Calculated properties

C15 ZrCr2 [Fd-3m], neutral Zr-on-Cr antisite, 24-atom cell, Cr-rich by SevenNet-l3i5 (machine-learned potential) -> E_form 1.77 eV
AgIn3As2S2 [P-4m2], neutral In vacancy (next to 2 As and 2 S), 32-atom cell, from the pure elements by GGA-PBEsol -> E_form 3.23 eV
In7GaSe8 [P3m1], point defect v_In^{0} (site 7 of 7), 48-atom cell, from the pure elements by MACE-MPA-0+D3(BJ) (machine-learned potential) -> E_form 1.97 eV
Ta2Nb2MoP5 [P-6m2], point defect Mo_i^{0}, 30-atom cell, from the pure elements by r2SCAN meta-GGA -> E_form 6.33 eV
Ga8P3As4Sb [Pm], neutral Ga vacancy (site 3 of 8), 32-atom cell, from the pure elements by r2SCAN+SOC (remark: doubtful) -> E_form 3.05 eV
Zn7S5SeTe [R3m], point defect v_Zn^{0} (site 1 of 7), 42-atom cell, from the pure elements by MACE-MPA-0 (machine-learned potential) -> E_form 3.11 eV
TiNbWN3 [P3m1], point defect v_N^{0} (next to 3 Nb and 3 W), 24-atom cell, from the pure elements by r2SCAN meta-GGA -> E_form 3.94 eV
Y2SiSe [P4/mmm], point defect B_i^{0}, 32-atom cell, from the pure elements by GGA-PBEsol -> E_form 1.32 eV
MgHg5SeTe5 [P1], neutral Hg vacancy (site 1 of 5), 36-atom cell, from the pure elements by HSE06 hybrid DFT (remark: doubtful: it includes the strain energy of another functional's geometry) -> E_form 2.35 eV
CrAuF6 [R-3], point defect v_Cr^{0}, 32-atom cell, from the pure elements by GGA-PBEsol -> E_form 8.16 eV
ZrCuAl2 [P4/mmm], neutral Zr-on-Cu antisite, 32-atom cell, from the pure elements by GGA-PBEsol -> E_form 0.77 eV
TiMo2TaSi4 [Pmm2], point defect v_Si^{0} (next to 2 Mo, 6 Si, 2 Ta and 2 Ti), 32-atom cell, from the pure elements by GGA-PBEsol -> E_form 2.35 eV
Ir5AuZn6 [Immm], neutral Au-on-Ir antisite (site 3 of 3), 24-atom cell, from the pure elements by HSE06 hybrid DFT (remark: doubtful: it includes the strain energy of another functional's geometry) -> E_form -0.11 eV
AuSb [Fm-3m], point defect v_Sb^{0}, 32-atom cell, Sb-rich by HSE06 hybrid DFT (remark: doubtful: it includes the strain energy of another functional's geometry) -> E_form 0.90 eV
MgTiPdIn [P4mm], point defect Ti_In^{0}, 32-atom cell, from the pure elements by HSE06 hybrid DFT (remark: doubtful: it includes the strain energy of another functional's geometry) -> E_form 0.25 eV
AgAuAl2O4 [P-6m2], point defect v_Ag^{0}, 32-atom cell, from the pure elements by r2SCAN meta-GGA -> E_form 0.58 eV
In3AlP2Sb2 [Fmm2], point defect v_Sb^{0}, 32-atom cell, from the pure elements by r2SCAN+rVV10 -> E_form 2.21 eV
AgGeAsO5 [C2/c], point defect v_Ag^{0}, 32-atom cell, from the pure elements by GGA-PBEsol -> E_form 0.39 eV
CaLa2Ag6 [P6/mmm], point defect Ag_i^{0}, 27-atom cell, from the pure elements by PET-MAD-S 1.6 (machine-learned potential) -> E_form 0.41 eV
Mo2S2SeTe [P-6m2], point defect Se_S^{0} (site 2 of 2), 36-atom cell, from the pure elements by HSE06+D3(BJ) (remark: doubtful: it includes the strain energy of another functional's geometry) -> E_form 0.26 eV
CsGaSe2 [C2], point defect v_Se^{0} (4-fold site), 32-atom cell, from the pure elements by HSE06 hybrid DFT (remark: doubtful: it includes the strain energy of another functional's geometry) -> E_form 2.53 eV
ZrSnPtS6 [Cm], point defect v_Sn^{0}, 36-atom cell, from the pure elements by rVV10 -> E_form 3.42 eV
Ta3Ti2VC6 [P-1], neutral H interstitial, 24-atom cell, from the pure elements by HSE06 hybrid DFT (remark: doubtful: it includes the strain energy of another functional's geometry) -> E_form 1.23 eV
GaAlBN3 [P21], point defect v_Ga^{0}, 36-atom cell, from the pure elements by DFT-LDA (remark: doubtful: it includes the strain energy of another functional's geometry) -> E_form 6.57 eV
InGa5Sb6 [P1], point defect v_Sb^{0} (site 2 of 6), 24-atom cell, from the pure elements by r2SCAN meta-GGA (remark: doubtful: this method may have relaxed the cell to another structure than the given one) -> E_form 2.58 eV
InGa3Al2As6 [Pm], point defect v_As^{0} (site 2 of 6), 48-atom cell, from the pure elements by HSE06 hybrid DFT (remark: doubtful: it includes the strain energy of another functional's geometry) -> E_form 4.59 eV
In3GaN4 [I-42m], point defect H_i^{0}, 32-atom cell, from the pure elements by GGA-PBEsol -> E_form 0.83 eV
Tc2P3 [C2/m], point defect C_i^{0}, 30-atom cell, P-rich by GGA-PBEsol -> E_form 3.45 eV
NbRhSi [Pnma], point defect Si_Rh^{0}, 24-atom cell, from the pure elements by r2SCAN meta-GGA -> E_form 2.02 eV
La4Pt3Au [Pmm2], point defect v_La^{0} (next to 2 Au and 5 Pt), 32-atom cell, from the pure elements by HSE06 hybrid DFT (remark: doubtful: it includes the strain energy of another functional's geometry) -> E_form 3.25 eV
Sc3RuCo2Ga3 [P31m], neutral Ga-on-Co antisite, 27-atom cell, from the pure elements by HSE06 hybrid DFT (remark: doubtful: it includes the strain energy of another functional's geometry) -> E_form -1.51 eV
Sc3Pd2In4 [P-6], point defect Sc_In^{0} (9-fold site), 27-atom cell, from the pure elements by GGA-PBEsol -> E_form 1.45 eV